Formula & Symmetry & System & Theory & Remark & Result \\
\hline
ZnO (zinc monoxide) & - & O-site P, charge -1, atom: P with 4 Zn at 2.21 Å, part of the defect & r2SCAN & - & ground-state Bader charge of P -0.95 e \\
aqueous conversion of [Fe(C2H3O2)(H2O)5]⁺ (octahedral, quintet, ligand bound by 1 carboxyl O) to [Fe(C2H3O2)(H2O)4]⁺ (octahedral, quintet, ligand bound by 2 carboxyl O) & - & balanced by liquid water; ligand, in any protonation state: acetate & ωB97M-V/SMD//B3LYP-D4 with no outer waters & not checked against measurements & ΔG⦵ at 25 °C -1.4 kJ mol⁻¹ \\
HfF4(100) surface & - & reaction HfCl4* → Hf vacancy + HfCl4(g) at a top Hf atom (originally bonded to 6 F), A = 1.52 nm² per surface cell & rev-vdW-DF2//r2SCAN+rVV10 & not checked against measurements; a state may be metastable & energy required for desorption of the etch product 1.51 eV \\
hexagonal La2O3 & P-3m1 & vacancy of La, net spin 1 μB at charge 0 and 0 μB at charge -1, in a metastable form at charge 0 & r2SCAN & the same atoms are lower as another defect & mass-weighted displacement ΔQ between charge states 0 and -1 1.40 amu^½ Å; maximum ionic displacement between the 0 and -1 charge states 0.09 Å \\
a Si dangling bond (backed by three O) near the interface of SiO2 on Si(001) (model 2) & - & 2.6 Å into the amorphous SiO2 from interface 1, total charge 0, reaction: Si-H + H2O → Si-OH + H2 & RPBE & one path at one site in one model; not checked against measurements & energy of the initial state with respect to a lone neutral passivated site and a free H2O molecule 0.09 eV; energy of the activated complex (ref. charge-neutral passivated site alone and free H2O) 2.24 eV \\
Al(CH3)2* dissociation into Al(CH3)* and CH3* on Mo(110) & - & - & harmonic transition-state theory on rev-vdW-DF2 & this method missed its lab check on barriers; no saddle, as the path falls straight to the products & log10(k1/s⁻¹), forward step, T = 200 °C 13.0; log10(k1/s⁻¹), forward step, T = 300 °C 12.9; log10(k1/s⁻¹), forward step, T = 400 °C 12.8; lg(k_rev/s⁻¹) at 300 °C, site-normalised, unit coverages 6.8 \\
the reaction C2H5* + O* → C2H4* + OH* on Ru(0001) & - & - & rev-vdW-DF2 & this method missed its lab check & activation barrier from reactants adsorbed at infinite separation 1.20 eV \\
gaseous HfFCl & - & name: chlorofluorohafnium & ωB97M-V without VV10//ωB97X-D3(BJ) & not checked against measurements & mean static electronic polarizability volume α′ 11.3 Å3 \\
Sn-substituted Pbca Hf0.5Zr0.5O2 (antipolar orthorhombic), Sn/(all cations) = 12.5% & - & fully relaxed, single Hf14Zr14Sn4O64 SQS & HSE06 on r2SCAN+rVV10 geometries & not checked against measurements & calculated bandgap energy (counting any defect levels) 5.43 eV \\
Rh (elemental rhodium) & Fm-3m & (110)[001] shear loading, all other σij = 0 & r2SCAN & run without spin, though a magnetic state lies lower at the highest stress & ΔV/V0 at shear strain γ = 1.4% 0.0 %; ΔV/V0 at shear strain γ = 3.5% 0.1 %; ΔV/V0 at shear strain γ = 7% 0.5 %; ΔV/V0 at shear strain γ = 10.5% 1.1 % \\
Si (elemental silicon) & - & defect pair of interstitial O and substitutional S, charge +1, spin 1/2, about C1 symmetry, nucleus: Si with 3 Si at 2.31 to 2.32 Å, with the most spin & HSE06 & - & N↑ − N↓ in the atom's Voronoi cell 0.468 electrons; site-projected net spin of s character (PAW sphere) 0.023 electrons; atomic p spin population ρp (PAW sphere) 0.168 electrons; Nd↑ − Nd↓ in the atom's PAW sphere -0.001 electrons \\
Co(acac)2 adsorbed on hydroxylated α-Al2O3(0001), with 15.3 bridging OH per nm² & - & 0.73 intact molecules per nm² & ωB97M-V//r2SCAN+rVV10 & not checked against measurements & adsorption energy (negative if bound) -2.04 eV \\
gas-phase ion-pair formation e⁻ + AlHPh → AlPh⁺ + H⁻ + e⁻ & - & - & PBE0-D3(BJ)//ωB97X-D3(BJ) & not checked against measurements & reaction threshold energy from thermochemistry at 0 K 8.85 eV \\
copper substituting for aluminum at the Σ5 (310)[001] symmetric tilt grain boundary in θ-CuAl2 & - & antisite coverage of 1 atom per 0.91 nm² & PBEsol & not checked against measurements & minimum segregation energy over all sites, relative to a substitutional site in bulk CuAl2 (negative if bound) -0.57 eV \\
[ZrF6]2- (solvent: water) & - & octahedral, S = 0 & B3LYP-D4/C-PCM with 12 explicit outer waters & - & d_avg(Zr–F) 2.034 Å; number of hydrogen bonds donated to outer-sphere water molecules 0.00; nHB accepted from outer-shell waters 9 \\
ferroelectric LiTaO3 & R3c & Ga on Li's site & r2SCAN & - & closest gallium–oxygen distance, charge state +2 1.95 Å; gallium displacement from the lattice site in the +2 charge state 0.12 Å; closest gallium–oxygen distance, charge state 0 2.21 Å; gallium displacement from the lattice site in the 0 charge state 0.41 Å \\
SiO2(101) surface (α-cristobalite) bearing 4.9 OH/nm² as single silanols & - & reaction O-TaCl4* + SiH4 → O-TaHCl3* + SiH3Cl (ligand swap with a co-reactant; following O-H* + TaCl5 → O-TaCl4* + HCl; the grafted Ta is bonded to one O and one OH of the surface), lateral cell area of 1.63 nm² & transition-state theory on HSE06-D3(BJ)//r2SCAN+rVV10 & not checked against measurements & log₁₀ of the rate of crossing the barrier from the gas, per free site, in s⁻¹, at p = 1 Torr and T = 100 °C -5.8; log₁₀ of the rate of crossing the barrier from the gas, per free site, in s⁻¹, at p = 1 Torr and T = 200 °C -3.9; log₁₀ of the rate of crossing the barrier from the gas, per free site, in s⁻¹, at p = 1 Torr and T = 300 °C -2.6; log₁₀ of the rate of crossing the barrier from the gas, per free site, in s⁻¹, at p = 1 Torr and T = 400 °C -1.7; log10 of the surface reaction rate constant in s⁻¹, starting from the adsorbed state, at 100 °C -1.3; log10 of the surface reaction rate constant in s⁻¹, starting from the adsorbed state, at 200 °C 1.4 \\
gas-phase ion-pair formation e⁻ + Al(CH2SiMe3)Cl2 → AlCl2⁻ + CH2SiMe3⁺ (rearranged) + e⁻ & - & - & B2GP-PLYP-D3(BJ)//ωB97X-D3(BJ) & not checked against measurements & reaction threshold energy from thermochemistry at 0 K 7.83 eV \\
gas-phase dissociation SH(NEt2)⁻ (in loosely held pieces) → SH⁻ + NEt2 & - & - & ωB97M-V//ωB97X-D3(BJ) & not checked against measurements & energy of dissociation at 0 K 0.43 eV \\
a rearranged form of fluorinated rutile TiO2(110), with terminal F and bridging F, after replacing 5.2 O per nm² by 2 F each & - & 1.15 nm² cell & rev-vdW-DF2//r2SCAN+rVV10 & a rebuilt layer, which a real surface needn't reach; sensitive to the slab's thickness & ΔV_vac relative to the unmodified surface, referenced to the bulk-like potential in the slab interior 0.38 eV \\
(2,4-dimethylpentadienyl)(ethylcyclopentadienyl)ruthenium adsorbed on 4H-SiC(0001), with one OH on each top Si atom & - & 1.02 intact molecules per nm² & rev-vdW-DF2//r2SCAN+rVV10 & not checked against measurements; an idealized termination & adsorption energy (negative if bound) -0.64 eV \\
Si40O40N18C10H14 model of amorphous SiOCN with 11 at.% hydrogen & - & one CO molecule, lowest-energy site in one cell, centered 3.15 Å from the nearest atom of the pristine glass, shortest contact O–H 2.95 Å & PBE0-D3(BJ) on r2SCAN+rVV10 geometries & not checked against measurements; the glass is a bond-switching model; for the intact gas, which may also react with the glass & ΔE_sol (free gas → dissolved state, negative if exothermic) -0.40 eV \\
am-InGaZnO4 & - & O atom (bonded to 2 In and 1 Ga; 3.28 Å from the defect) at interstitial H (charge +1; as a hydroxyl; nearest metals Ga at 2.5 Å, Zn at 2.5 Å, Zn at 2.5 Å, Zn at 2.6 Å and Ga at 3.0 Å) & r2SCAN & such values missed their lab check; a learned potential made the glass & ¹⁷O quadrupolar coupling constant C_Q 4.99 MHz; quadrupolar asymmetry parameter ηQ 0.38 \\
β-trisilicon tetranitride & - & Si-site Ta, charge 0, spin 1/2, about Cs symmetry, nucleus: N with 2 Si at 1.69 to 1.71 Å and 1 Ta at 1.94 Å, 1.94 Å from the atom with the most spin, mean of 2 alike & DD-PBE0 on HSE06 geometries & - & isotropic hyperfine parameter A_iso of ¹⁴N -1.73 MHz; nitrogen-14 anisotropic hyperfine parameter (A∥ − a)/2 1.13 MHz; ¹⁴N nuclear quadrupole coupling constant 1.12 MHz; N↑ − N↓ in the atom's Voronoi cell 0.039 electrons \\
crystalline silicon (Fd-3m) doped to 1.5×10²¹ cm⁻³ with substitutional bismuth (3.12 atomic percent) & - & periodic dopants in the neutral charge state, lattice vectors of the r2SCAN-relaxed undoped host, spin-orbit effects omitted & r2SCAN & not checked against measurements & Fermi energy measured from the bottom of the conduction band for rigid filling of the undoped host bands with as many electrons 0.349 eV; D(EF) for rigid bands of the pure host at matched electron density 7.8e+21 per eV per cm³ \\
In-Ga-Zn oxide (amorphous, 1:1:4 metal atomic ratio) & - & O atom (neighbours Zn at 1.95 Å (which has 4 O), Zn at 1.96 Å (5 O), In at 2.13 Å (5 O); 2.34 Å from the defect) at interstitial H (charge -1; as H on metal; nearest metals Zn at 1.7 Å, Zn at 1.8 Å, Zn at 2.2 Å, Zn at 2.7 Å and Zn at 2.9 Å) & r2SCAN & not checked against measurements; a learned potential made the glass; usually not the lowest form at this charge; without the cell's charged background, about 0.2 eV higher per unit of positive charge; with the core hole its sign may differ & O 1s BE shift (initial state only) vs. mean O BE of the defect-free film -0.64 eV; ΔEB(O 1s, initial state) with respect to the same site in the defect-free cell -0.79 eV \\
Pca2_1 HfO2:(Y,Gd) with 6.25% Y and 6.25% Gd on the cation sublattice and 3.12% charge-compensating V_O on the O sublattice & - & fully relaxed, single Hf28Y2Gd2O62 SQS & HSE06 & not checked against measurements & bulk modulus (Voigt–Reuss–Hill average) 203 GPa; shear modulus G (VRH) 94 GPa \\
hexafluorobutadiene adsorbed on Ir(111), with a quarter layer of O in fcc hollows (2×2) & - & coverage 0.98 per nm², intact & r2SCAN+rVV10 & not checked against measurements; at best metastable, as a reacted form is lower in r2SCAN+rVV10; a bond of the surface opens & adsorption energy (negative if bound) -3.00 eV \\
Ruddlesden-Popper Sr2TiO4 with 1 Ti replaced by Zr per 4 formula units & - & P4/m space group, no applied stress, a ≤ b in the frame of the ideal RP cell & LDA & the same calculation in PBEsol on the r2SCAN+rVV10 structure missed its lab check & high-frequency dielectric constant along a 4.88; high-frequency dielectric constant along b 4.88; c-axis electronic dielectric constant 4.70 \\
a free-standing (100) film of 8 cation layers cut from tetragonal (P42/nmc) Hf0.5Zr0.5O2 & - & indexed on a 3.6 × 3.6 × 5.2 Å cell, Hf and Zr in alternate planes, with 1 × (O replaced by 2 F) on each face per 37 Å² cell & HSE06 on r2SCAN+rVV10 geometries & not checked against measurements; it may have no barrier to the lower form; rough, as the bare film leaves this phase; only metastable & ΔE per O → 2 F exchange vs. the bare slab (HF in, H2O out, negative if favorable) -2.220 eV \\
near-interface N dangling bond back-bonded to three Ga for Si3N4 on polar GaN faces & - & 0.8 Å into the GaN from interface 2, the N face, (000-1), of GaN against Si3N4, total charge 0, reaction: N-H → bare N + H on a nearby anion & RPBE + transition-state theory with a kT/h prefactor & one path at one site in one model; not checked against measurements & order of magnitude, log10(k/s⁻¹), of the forward rate with zero-point vibrational energy correction at 125 °C 8.0; order of magnitude, log10(k/s⁻¹), of the forward rate with zero-point vibrational energy correction at 400 °C 10.2; common logarithm of the zero-point-corrected back-reaction rate in s⁻¹ at 125 °C 9.3; common logarithm of the zero-point-corrected back-reaction rate in s⁻¹ at 400 °C 11.0 \\
clean (10-10) face of Al0.5Ga0.5N & - & reaction NH3(g) → NH2* + H* (dissociative adsorption; NH2 goes to the Ga atom and H to the N atom) at two bonded surface atoms (bare Ga and bare N), lateral cell area of 1.27 nm² & r2SCAN+rVV10 & one random arrangement of the alloy; the adsorbed state is at another site & zero-point correction to Ea from the adsorbed state -0.15 eV; zero-point correction to E_ads before reaction 0.12 eV \\